At the r2SCAN meta-GGA level, Sc3GeN in P4/mbm shows a volume of 16.5 Å³/atom. At the DFT-LDA level, SrAg2GeS4 in I222 shows a volume of 21.0 Å³/atom. At the r2SCAN meta-GGA level, ordered YZn4In0.5Ga0.5 in Immm shows a volume of 17.6 Å³/atom. At the r2SCAN meta-GGA level, ordered Tl2Zn0.5Hg0.5SnS4 in P2 shows a volume of 27.5 Å³/atom. According to r2SCAN+rVV10, PS2 in P-3m1 has a volume of 18.0 Å³/atom. At the MACE-MPA-0 (machine-learned potential) level, BaCuSbSe3 in P21/m shows a volume of 28.3 Å³/atom. According to SG4, Nb12Ta3Mo in Amm2 has a volume of 17.4 Å³/atom. According to SevenNet-0 (machine-learned potential), MnFe5Ni4 in Pmmm has a volume of 10.9 Å³/atom.